Computed values

Crystal; System; Method; Remark; Calculated Ē(third-lowest majority-spin in-gap impurity band) − E_VBM [eV]; Calculated bottom of the third-lowest majority-spin impurity band in the gap (above the valence band edge) [eV]; Calculated top of the third-lowest majority-spin impurity band in the gap (above the valence band edge) [eV]; f_occ of the third-lowest majority-spin impurity band in the gap [%]; Share on Mo of the third-lowest majority-spin impurity band in the gap [%]; Share on Mo's neighbors of the third-lowest majority-spin impurity band in the gap [%]
Mo-substituted rutile GeO2 (P42/mnm) ([Mo] = 2.2×10²¹ cm⁻³, 6.25% of Ge sites); periodic neutral impurities, r2SCAN lattice of the undoped host, spin-orbit coupling neglected; LAK on r²SCAN geometries; not checked against measurements; 2.87; 2.83; 2.90; 0.0; 77; 19